| Formula | Space group | System | Functional | Remark | Total magnetic moment per atom [μB per atom] |
|---|---|---|---|---|---|
| orthorhombic Co4Ni | Immm | (010) slab, film 3.5 angstroms in thickness | PBEsol+SOC | - | 1.6 |
| beta-BiFeO3 | Pnma | (001) surface, 8.1 Å film | HSE06 | not the ground state | 0.9 |
| ThSb | - | (110) film, about 11 Å thick, with Gd for the outermost Th | PBEsol+SOC | - | 1.8 |
| tetragonal CaLaCo4P4 | P4/mmm | (101) slab, film 10.6 angstroms in thickness | vdW-DF-C09 | - | 0.0 |
| monoclinic GdNbO4 | P2/c | - | HSE03 | - | 1.2 |
| monoclinic CoPdNi | C2/m | (100) slab, film 15.9 angstroms in thickness | HISS | - | 1.1 |
| Ca2MnO4 | - | (010) surface slab, ca. 14 Å thick, in the ordered crystal's own setting | HSEsol | - | 0.4 |
| CoS2O6F2 | P-3 | sheet, 1 layer | rVV10 | - | 0.3 |
| monoclinic Nb3Mo2CrC5N | Cm | - | PBEsol | not the ground state | 0.1 |
| L12 MnPd3 | Pm-3m | (111) surface, 8.9 Å film | PBEsol | - | 1.2 |
| rhombohedral SrCoNi2 | R-3m | - | r²SCAN | - | 0.6 |
| TiNi6Ge6 | P6/mmm | (10-11) surface, 11.3 Å film | LDA | - | 0.0 |
| YFeF6 | Fm-3m | - | TASK | - | 0.6 |
| TaMn2S6 | C2/m | sheet, 2 layers | r²SCAN | doubtful: the k-mesh, or the interpolation on it, may be too coarse | 0.6 |
| orthorhombic MnFeGe | Pmmn | - | mBEEF | - | 1.8 |
| Ra2LaOsO6 | Fm-3m | - | HSEsol | not the ground state | 0.3 |
| MoCoGe | - | (001) surface slab, around 14 Å in thickness, indices relative to the ordered structure's axes, outermost Mo exchanged for Hf | r²SCAN | doubtful: the cells may be in different spin or electronic states, so their differences needn't come from the stated change | 0.3 |
| tetragonal KMoPO5Cl | P4/nmm | - | HSE06 | - | 0.1 |
| monoclinic Na2CrF4 | P21/c | (010) slab, film 4.7 angstroms in thickness | r²SCAN | - | 0.6 |
| Cs2LiFeCl6 | - | (110) film, about 14 Å thick, with I for the outermost Cl | HISS | - | 0.5 |
| tetragonal Ti2Co | I4/mmm | - | r²SCAN | - | 0.2 |
| Co3PtNi2 | P3m1 | - | HSEsol | - | 1.3 |
| tetragonal FePd2Cu | I4/mmm | - | r²SCAN | - | 1.0 |
| NiAgCu2 | R-3m | (11-20) surface, 5.2 Å film | LDA | - | 0.1 |
| monoclinic NiCu | C2/m | (001) slab, film 7.7 angstroms in thickness | r²SCAN | - | 0.2 |
| monoclinic CsCo3O6 | C2/m | (010) slab, film 8.4 angstroms in thickness | HSE06 | - | 0.4 |
| tetragonal Fe5PtPd4 | P4/mmm | - | HSE06 | - | 1.8 |
| tetragonal Ta5Fe | P4/mmm | (101) slab, film 12.1 angstroms in thickness | PBEsol | - | 0.0 |
| monoclinic Zr2VS4Te2 | Cm | free-standing 2D crystal, 1-layer slab | GAM | - | 0.2 |
| monoclinic CoCuAl | P21/m | (100) slab, film 15.4 angstroms in thickness | HSE03 | - | 0.6 |
| CoCu2Al4 | Cm | (010) surface, 5.5 Å film | r²SCAN | - | 0.2 |
| RhNi3 | Pm-3m | - | HSEsol | - | 1.0 |